DFT results

H at an interstitial site in amorphous In-Ga-Zn oxide (In:Ga:Zn = 2:1:1 at. ratio), hydroxyl form, q = +1, O bound to Ga/Zn at 1.89/2.04 Å, next-closest O to H 1.66 Å away
functional: DFT-r2SCAN
remark: a learned potential made the glass; this method's wavenumbers just missed their lab check
harmonic O-H stretching frequency: 2958 1/cm
O-H bond length: 1.005 angstrom
Bader net charge on hydrogen: 0.63 e

a-InGaZnO (In:Ga:Zn = 1:3:6), O atom (bonded to 1 In and 3 Zn; 3.28 Å from the defect) at an O vacancy holding one H (charge +1; as H on metal; the missing O was bonded to 2 Ga and 1 Zn; nearest metals Ga at 1.8 Å, Zn at 2.3 Å, Ga at 2.3 Å, Zn at 3.1 Å and Ga at 3.1 Å)
functional: LAK on r²SCAN geometries
remark: such values missed their lab check; a learned potential made the glass
¹⁷O quadrupolar coupling constant C_Q: 1.89 MHz

interstitial H near the interface of Al2O3 on GaN(0001), 1.3 Å into the GaN from interface 1, the Ga face, (0001), of GaN against Al2O3, bonded to 1 N at charge +1, bonded to 1 Ga at charge -1
functional: TASK
remark: one site in one model; the H stays a proton, with its electrons on the stack's own atoms; its depth differs with its charge; the same calculation in HSE06 missed its lab check
defect effective U parameter centered on charge state 0: -0.99 eV

C2H4 adsorbed on the α-quartz SiO2 (0001) surface (9.7 geminal silanols nm⁻²), non-dissociative adsorption, θ = 0.70 nm⁻²
functional: ωB97M-V//r²SCAN+rVV10
remark: the same calculation in r2SCAN+rVV10 missed its lab check
adsorption energy (negative if bound): -0.24 eV

the reaction CH3CHOH* → CH3CHO* + H* on Co(0001)
functional: rev-vdW-DF2
remark: this method missed its lab check
activation barrier relative to the adsorbed reactant: 0.69 eV

reaction W(CH3C(CH2)(CH3)N)((CH3)3CN)* → W((CH3)3CN)* + CH3C(CH2)(CH3)N* on Si-terminated tetragonal WSi2(112)
functional: rev-vdW-DF2
remark: this method missed its lab check; the saddle has no imaginary mode on a rigid slab
activation barrier relative to the adsorbed reactant: 1.70 eV

NH2- and NH-covered beta-phase Si3N4(0001) (6.0 and 6.0 per nm², respectively), surface N atom (bonded to 2 Si, and to Ga of the adsorbate; 1.4 Å below the adsorbate-free surface's top heavy atom) beside the adsorbed product of the step N-GaMe2* + NH3 → N-GaMe(NH2)* + CH4 (earlier: GaMe3 binds at N-H and loses Me as CH4), surface coverage 0.67 nm⁻²
functional: r²SCAN+rVV10
remark: the product may have lower forms
shortest N-Si bond distance: 1.71 angstrom
longest N–Si bond: 1.72 angstrom
bond length between surface N and adsorbate Ga: 1.94 angstrom

Si-N bond-breaking reaction in wet etching of silicon nitride by aqueous F⁻ (cluster model SiF3-N(SiH3)2), 3 extra explicit H2O, [etchant] = 1 M, associative pathway
functional: DLPNO-CCSD(T)/CBS//B3LYP-D4 plus ωB97M-V/SMD solvation
remark: this method missed its lab check
Gibbs free energy of the fourth transition state (Si-N bond cleavage) relative to the separated reactants at 25 °C: -22.4 kJ mol⁻¹
Gibbs free energy of the product complex relative to the separated reactants at 25 °C: -51.3 kJ mol⁻¹

zb-Ga0.75Sc0.25N:B with B on 4.17% of cation sites, fully relaxed Ga34Sc12B2N48 supercell, one special quasi-random structure
functional: DFT-r2SCAN
remark: not checked against measurements
energy relative to the wurtzite phase: 43.6 meV per formula unit

wurtzite AlN with Sc on 33.3% of the cation sites, with the dopants filling whole columns along c, stress-free, Al32Sc16N48 cell
functional: r²SCAN+rVV10
ECN of Al: 4.0
average first-shell bond length of Al: 1.903 angstrom
ECN of Sc: 4.0
average first-shell bond length of Sc: 2.077 angstrom
ECN of N: 3.8
average first-shell bond length of N: 1.944 angstrom

free pair of neutral chromium and gold atoms, lowest state found, referenced to the free atoms
functional: scalar-relativistic ωB97M-V
remark: not checked against measurements
interaction potential at an internuclear distance of 1.3 Å: 41.69 eV
interaction potential at an internuclear distance of 1.4 Å: 27.44 eV
interaction potential at an internuclear distance of 1.5 Å: 17.38 eV
interaction potential at an internuclear distance of 1.6 Å: 10.76 eV
interaction potential at an internuclear distance of 1.8 Å: 3.342 eV
interaction potential at an internuclear distance of 2 Å: -0.031 eV

N-for-O substitution in amorphous In-Ga oxide with 2 In to every 1 Ga, O site originally coordinated by Ga (1.83 Å) and two In (2.03, 2.11 Å), E_F at the CBM, referenced to ½N2 and ½O2
functional: HISS
remark: a learned potential made the glass; not checked against measurements, and a related check on crystals missed; a single hole may be bound too weakly; one site in one model
defect formation energy, q = 0: 4.88 eV

reaction CH2Cl(g) + e⁻ → CH2(g) + Cl⁻(g)
functional: r²SCAN-D4//ωB97X-D3(BJ)
remark: not checked against measurements
thermodynamic threshold energy at 0 K: 0.47 eV

IrSi [Pnma], Si-site vacancy (V_Si)
functional: r²SCAN + defect scattering theory
remark: not checked against measurements; the crystal distorts easily, so it may depend on the cell; only the initial slope, as a whole at.% may add far less; may not be converged with the cell's size; may depend on the cell's size
Tr(Δρ_0)/(3c) (c → 0): 265 μΩ cm per at.%
specific residual resistivity along the a axis (dilute limit): 513 μΩ cm per at.%
Δρ_0,b/c in the dilute limit: 45.0 μΩ cm per at.%
c-axis residual resistivity per atomic percent in the dilute limit: 238 μΩ cm per at.%

amorphous-phase AlN, reaction Al-N + NH3 → Al-NH2 + H-N of one molecule with one Al-N bond, at one 1.86 Å bond picked for a low product, with the attacked Al bonded to 4 N, and the leaving N to 4 Al at angles of 94°, 101° and 139° to the bond
functional: r²SCAN on r²SCAN+rVV10 geometries
remark: not checked against measurements; a learned potential made the glass; other bonds change too; the search is unsure in glasses with a metal; includes a lasting rearrangement of the glass
ΔE(free molecule + empty glass → pre-reaction complex): 0.85 eV

bare Mo(110), surface Mo atom (bonded to 10 Mo, and to Cl of the adsorbate; level with the adsorbate-free surface's top heavy atom; one of 4 alike) beside reacted HfCp2Cl2 (split into C10H9ClHf (on Mo), H (on Mo) and Cl (on Mo)), coverage 0.89 per nm²
functional: RPBE ΔSCF on r²SCAN+rVV10 geometries
remark: its lab check passed, but had no case like this; other products may be lower
Mo 3d5/2 core-electron binding energy (CEBE) from E_F on a scale anchored to one measured line: 227.69 eV
binding energy offset of the molybdenum 3d5/2 photoemission peak from the substrate's own peak: -0.21 eV

Ti(C2H5)Br3(a) → TiBr3(a) + C2H5(a) at the Al-terminated Al3Ti(110) surface
functional: optB88-vdW//rev-vdW-DF2
remark: this method puts whole depositions too far uphill; the program warned about an electronic state
reaction energy with each species adsorbed separately: 0.20 eV

AlCpCl2 adsorbed on Al/Rh-terminated RhAl(110)
functional: r²SCAN+rVV10//rev-vdW-DF2
remark: the same calculation in rev-vdW-DF2 missed its lab check on binding energies
adsorption free energy in the harmonic approximation at 200 °C and 10 Pa: -1.55 eV
adsorption free energy in the harmonic approximation at 300 °C and 10 Pa: -1.25 eV
adsorption free energy in the harmonic approximation at 400 °C and 10 Pa: -0.95 eV

bare (111)-oriented aluminum surface, surface Al atom (bonded to 9 Al, and to C of the adsorbate; 0.1 Å above the adsorbate-free surface's top heavy atom; one of 3 alike) beside reacted CF2 (split into CF (on Al) and F (on Al)), surface coverage 0.91 nm⁻²
functional: PBEsol ΔSCF on r²SCAN+rVV10 geometries
remark: its lab check passed, but had no case like this; other products may be lower
Al 2p3/2 core-electron binding energy (CEBE) from E_F on a scale anchored to one measured line: 72.57 eV
binding energy offset of the aluminum 2p3/2 photoemission peak from the substrate's own peak: -0.08 eV

amorphous MoO3, OH coverage 4.1 nm⁻² (native MoOx model), reaction OH* + H2 → H* + H2O, lateral cell area: 1.46 nm²
functional: HSE06-D3(BJ)//r²SCAN+rVV10
remark: not checked against measurements; one patch of a glass that a learned potential made; other bonds change too
ΔE, separated reactants → separated products: 1.99 eV
by-product desorption energy: 0.95 eV

[Hf(C2O4)(OH)2(H2O)3] = [Hf(C2O4)(OH)3(H2O)]⁻ + H2O + H⁺ in water, ligand, in any protonation state: oxalate
functional: ωB97M-V/SMD//B3LYP-D4 with 12 explicit outer waters plus a DLPNO-CCSD(T) correction found without them
remark: the same calculation in ωB97M-V/SMD missed its lab check; the method's mean absolute error on like measurements is 1.9 log units
−log₁₀ K_a (T = 25 °C): 7.0

gaseous Mg(SH)2⁺, doublet, cation of: bis(sulfanyl)magnesium
functional: ωB97X-D3(BJ)
Hirshfeld charge q(Mg): 0.91 e
net charge on each mercapto group from Hirshfeld population analysis: 0.05 e
Mg Hirshfeld spin population: 0.00
Hirshfeld spin population on each sulfanyl ligand: 0.50

the gas-phase reaction Sn(SH)4 → Sn(SH)3 + SH
functional: PBE0-D3(BJ)
Sn-S bond distance to the departing ligand in the reactant complex: 2.394 angstrom
overall Wiberg-Mayer bond order between the leaving ligand and the rest of the complex: 0.89
relaxed force constant of the bond that breaks: 194 N/m
QTAIM charge of the leaving ligand in the reactant: -0.41 e
vertical bond dissociation energy, electronic energy only: 294 kJ mol⁻¹

gas-phase dissociative electron attachment e⁻ + GeMe2(NMe2) → GeMe2 + NMe2⁻
functional: r²SCAN-D4//ωB97X-D3(BJ)
remark: not checked against measurements; a structure keeps a stray imaginary mode
thermodynamic threshold energy at 0 K: 1.63 eV